| Compound | System | Functional | Remark | Result |
|---|---|---|---|---|
| bare Ru(0001) | W atom (in Cl4W; bonded to 4 Cl, and to 3 Ru of the surface) of reacted WCl6 (split into Cl4W (on Ru) and 2 × Cl (on Ru)), coverage 0.99 per nm² | r2SCAN ΔSCF on r2SCAN+rVV10 geometries | not checked against measurements; other products may be lower; less sure for a transition metal in a compound | core-level W 4f7/2 binding-energy shift (relative to W bonded to 6 Cl in gaseous WCl6, after adding the adsorbate-free surface's work function) -5.96 eV; initial-state part of the W 4f7/2 shift (relative to W bonded to 6 Cl in gaseous WCl6, after adding the adsorbate-free surface's work function) -2.76 eV; final-state (screening) part of the W 4f7/2 shift (relative to W bonded to 6 Cl in gaseous WCl6, after adding the adsorbate-free surface's work function) -3.20 eV |
| AlN(10-10) with coadsorbed NH₂ and H, one on each first-layer Al and N atom, respectively | W atom (bonded to 6 F, and to N of the surface) of intact adsorbed WF6, adsorbate coverage of 1.08 per nm² | HSE06 ΔSCF on r2SCAN+rVV10 geometries | not checked against measurements; at best metastable, as a reacted form is lower; a bond of the surface opens; less sure, as electrons probably drifted into a level that the hole pulls down; less sure for a transition metal in a compound | core-level W 4f7/2 binding-energy shift (relative to W bonded to 6 F in gaseous WF6) -5.51 eV |
| bare CoSi₂(111) slab whose topmost trilayer is Si–Co–Si | W atom (in Cl5W; bonded to 5 Cl, and to Co and Si of the surface) of reacted WCl6 (split into Cl5W (on Co and Si) and Cl (on Si)), adsorbate coverage of 0.91 per nm² | PBEsol ΔSCF on r2SCAN+rVV10 geometries | not checked against measurements; other products may be lower; less sure for a transition metal in a compound | core-level W 4f7/2 binding-energy shift (relative to W bonded to 6 Cl in gaseous WCl6, after adding the adsorbate-free surface's work function) -5.05 eV |
| bare non-crystalline Al₂O₃ | W atom (in F5W; bonded to 5 F, and to 2 O of the surface) of reacted WF6 (split into F5W (on Al and O) and F (on Al)), adsorbate coverage of 0.90 per nm² | HSE06 ΔSCF on r2SCAN+rVV10 geometries | not checked against measurements; one small patch, and a learned potential made the glass; other products may be lower; less sure, as electrons probably drifted into a level that the hole pulls down; less sure for a transition metal in a compound | core-level W 4f7/2 binding-energy shift (relative to W bonded to 6 F in gaseous WF6) -2.56 eV |
| amorphous SiO₂ with 4.1 OH groups/nm² | W atom (in a molecule with no bond to the surface; bonded to 6 Cl) of intact adsorbed WCl6, adsorbate coverage of 0.69 per nm² | HSE06 ΔSCF on r2SCAN+rVV10 geometries | not checked against measurements; one small patch, and a learned potential made the glass; the surface is metastable, as it has a lower form; less sure, as electrons probably drifted into a level that the hole pulls down; less sure for a transition metal in a compound | core-level W 4f7/2 binding-energy shift (relative to W bonded to 6 Cl in gaseous WCl6) -0.51 eV |